Simulation summary

Calculations on a Ru dopant on a Ti site in rutile titanium(IV) oxide (space group P4₂/mnm) (charge +1, spin 3/2, about D2h symmetry, nucleus: O with 3 Ti at 1.95 to 1.97 Å, 3.55 Å from the atom with the most spin, mean of 4 alike) with DFT-HSE06 yield a principal ¹⁷O hyperfine value (smallest in size) of 0.18 MHz, a principal ¹⁷O hyperfine value (middle in size) of -0.31 MHz, a principal ¹⁷O hyperfine value (largest in size) of -0.77 MHz and a core-polarization part of the isotropic ¹⁷O hyperfine coupling of 0.24 MHz.